ScInS2 (R-3m), In vacancy, in the growth that favours it most / r2SCAN with HSE06 band edges / formation energy with Fermi level at valence band top (charge 0) 0.08 eV / formation energy with Fermi level at valence band top (charge -1) 0.09 eV